Compound	Case	Method	Remark	Result
cyclo[CCCHCHCH] adsorbed on Al/Cu-terminated θ-CuAl2(101)	-	rev-vdW-DF2	this method missed its lab check	E_form using CH4 gas and H2 gas as references 6.24 eV
Al(N,N'-dimethylacetamidinate)(CH3) on Al-terminated NiAl(100)	Me-amd: N,N'-dimethylacetamidinate	r²SCAN+rVV10//rev-vdW-DF2	the same calculation in rev-vdW-DF2 missed its lab check	formation energy relative to Al(s), CH4(g), NH3(g) and H2(g) 1.71 eV
CH2 on CH3-precovered Rh(211) (7.5 CH3/nm²)	lateral cell area: 1.07 nm²	r²SCAN+rVV10//rev-vdW-DF2	the same calculation in rev-vdW-DF2 missed its lab check on clean surfaces; an adsorbed state may be short-lived; the slab's lower magnetic state isn't used	E_form using CH4 gas and H2 gas as references 1.27 eV; change in E_ads with respect to the pristine surface (positive = less strongly bound) 0.75 eV
TiCp adsorbed on Si/Ti-terminated Ti5Si3(0001)	-	rev-vdW-DF2	this method missed its lab check	formation energy relative to Ti(s), CH4(g) and H2(g) 3.22 eV
O vacancy in the interfacial region of orthorhombic HfO2(100) on amorphous SiO2	5.7 Å into the amorphous SiO2 from interface 1, at a site bonded to 2 Si, Fermi level at the VBM of orthorhombic HfO2, against O2 molecules	HISS	one site in one model; not checked against measurements	formation energy of the defect with charge q = 0 5.79 eV
interstitial O near the SiO2/4H-SiC interfaces on both polar faces	0.6 Å into the amorphous SiO2 from interface 2, the C face, (000-1), of 4H-SiC against SiO2, bonded to 1 C + 2 Si at charge +2, bonded to 2 Si at charge -2, Fermi level at the VBM of 4H-SiC, against O2 molecules	r²SCAN	one site in one model; not checked against measurements	formation energy of the defect with charge q = +1 -1.05 eV; formation energy of the defect with charge q = 0 -2.24 eV; formation energy of the defect with charge q = -1 0.22 eV; formation energy of the defect with charge q = -2 2.54 eV
chlorine incorporated in place of oxygen in an amorphous Ga-Zn-O network (Ga-to-Zn ratio of 5 to 1)	O site, originally CN = 3 with r(O–Ga) = 1.79, 1.88, 1.91 Å, EC − EF = 0, w.r.t. ½Cl2 and ½O2	HISS	a learned potential made the glass; not checked against measurements; one site in one model	formation energy at charge +1 3.87 eV
W_Si point defect near the Si4O5N2/Si(001) interface	1.4 Å into the amorphous Si4O5N2 from interface 2, at a site bonded to 1 N + 3 O, Fermi level at the VBM of Si, against bcc W and Si	r²SCAN	one site in one model; includes a wider rearrangement of the stack; not checked against measurements	formation energy of the defect with charge q = +2 5.43 eV
CH2CHN(CH2)CH2 adsorbed on Al-terminated Ni2Al3(10-11)	-	rev-vdW-DF2	this method missed its lab check	reaction energy to form it from the gases CH4, NH3 and H2 2.92 eV
SiH3SiHSiH3 adsorbed on the mixed cobalt/silicon-terminated (100) face of CoSi already covered with 8.5 chlorine atoms per square nanometer	lateral cell area: 1.17 nm²	rev-vdW-DF2	this method missed its lab check on clean surfaces; the surface itself rearranges; the layer rearranges into a higher form than its reference, and a lower one may exist	E_form using SiH4 gas and H2 gas as references 0.10 eV; change in E_ads with respect to the pristine surface (positive = less strongly bound) 3.60 eV
H interstitial adjacent to the In-terminated InAs(001)/Al2O3 interface	7.1 Å into the InAs from interface 1, the upper cation-terminated (001) face of InAs against Al2O3, bonded to 1 As at charge +1, bonded to 1 In at charge -1, Fermi level at the VBM of InAs, against H2 molecules	HSE06	one site in one model; not checked against measurements	formation energy of the defect with charge q = +1 0.46 eV; formation energy of the defect with charge q = 0 1.80 eV
O_i in the interfacial region of HfO2 on Si(001)	0.7 Å into the Si from interface 1, the upper (001) face of Si against HfO2, bonded to 2 Hf + 1 Si at charge 0, bonded to 3 Hf at charge -2, Fermi level at the VBM of Si, against O2 molecules	HSE06	one site in one model; includes a wider rearrangement of the stack; its rebonding leaves an atom further out short of a bond; not converged with the cell's size; its depth differs with its charge; not checked against measurements	formation energy of the defect with charge q = -1 -1.33 eV
atomic C adsorbed on Al/Cu-terminated η2-CuAl(001) (axes b < c < a)	-	optB88-vdW//rev-vdW-DF2	the same calculation in rev-vdW-DF2 missed its lab check	E_form using CH4 gas and H2 gas as references 2.29 eV
H interstitial near the amorphous HfO2/amorphous Al2O3 interface	z = 5.8 Å into a-HfO2 (z = 0 at interface 1), nearest bonded atoms 1 O at q = +1 and 3 Hf at q = -1, εF = ε_VBM of a-HfO2, μ set by molecular H2	HISS	one site in one model; the H stays a proton, with its electrons on the stack's own atoms; not checked against measurements	formation energy of the defect with charge q = 0 1.42 eV
COOH adsorbed on Ru(10-15) precovered with 8.9 CO per nm²	1.35 nm² cell	RPBE//rev-vdW-DF2	the same calculation in rev-vdW-DF2 missed its lab check on clean surfaces; the layer rearranges into a higher form than its reference, and a lower one may exist; the search may have missed a lower arrangement of the layer	reaction energy to form it from the gases H2O, CH4 and H2 2.63 eV; change in E_ads with respect to the pristine surface (positive = less strongly bound) 1.15 eV
CH3CH2CH adsorbed on the (110) facet of Mo5Si3 with Si as the terminating layer	-	optB88-vdW//rev-vdW-DF2	the same calculation in rev-vdW-DF2 missed its lab check	E_form using CH4 gas and H2 gas as references 1.69 eV
As vacancy near the interface of Al2O3 on As-terminated In0.5Ga0.5As(001)	3.8 Å into the In0.5Ga0.5As from interface 1, the upper As-terminated (001) face of In0.5Ga0.5As against Al2O3, at a site bonded to 2 Ga + 2 In, Fermi level at the VBM of In0.5Ga0.5As, against grey As	HISS	one site in one model; the defect moves or rebonds away from this site; includes a wider rearrangement of the stack; not converged with the cell's size; not checked against measurements	formation energy of the defect with charge q = -3 4.88 eV
atomic O adsorbed on Mo(110) precovered with 1.1 PhMe per nm²	lateral cell area: 1.75 nm²	RPBE//rev-vdW-DF2	the same calculation in rev-vdW-DF2 missed its lab check on clean surfaces	E_form using H2O gas and H2 gas as references -1.36 eV
fluorine incorporated in place of oxygen in an amorphous Ga-Zn-O network (Ga-to-Zn ratio of 1 to 5)	EF at CBM, vs. ½F2 and ½O2, original O-site coordination: 1 Ga (1.87 Å) + 3 Zn (2.02, 2.03, 2.12 Å)	DD-PBE0	a learned potential made the glass; not checked against measurements; one site in one model; includes a lasting rearrangement of the glass	formation energy at charge +1 -0.50 eV
CH2C(CH)NCCHN adsorbed on Co/Si-terminated CoSi2(110)	-	r²SCAN+rVV10//rev-vdW-DF2	the same calculation in rev-vdW-DF2 missed its lab check	reaction energy to form it from the gases CH4, NH3 and H2 6.90 eV
Ga vacancy near the SiO2 interface on both polar faces of GaN	3.3 Å inside GaN from interface 1 (GaN Ga face (0001) against SiO2), bonded to 4 N, EF at the top of the GaN valence band, μ_Ga = μ(α-Ga)	r²SCAN	one site in one model; not checked against measurements	formation energy of the defect with charge q = 0 7.13 eV; formation energy of the defect with charge q = -1 7.73 eV
V_O near the SiO2/Si(111) interface	2.4 Å into a-SiO2 from interface 1, 2 Si neighbors (EF = E_VBM of Si, μ set by O2 molecules)	HISS	one site in one model; the carrier is trapped on other atoms nearby; its rebonding leaves an atom further out short of a bond; not checked against measurements	formation energy of the defect with charge q = +1 6.15 eV
an As vacancy near the interface of pseudomorphic In0.5Al0.5As on In0.5Ga0.5As(001)	6.6 Å into the In0.5Ga0.5As from interface 1, at a site bonded to 2 Ga + 2 In, Fermi level at the VBM of In0.5Ga0.5As, against grey As	r²SCAN	one site in one model; not converged with the cell's size; not checked against measurements	formation energy of the defect with charge q = -1 3.23 eV
AlCl3F adsorbed on Al-terminated D023-ZrAl3(110)	-	r²SCAN+rVV10//rev-vdW-DF2	the same calculation in rev-vdW-DF2 missed its lab check; some starts fell apart, so it may be short-lived	formation energy relative to Al(s), HCl(g), HF(g) and H2(g) -7.26 eV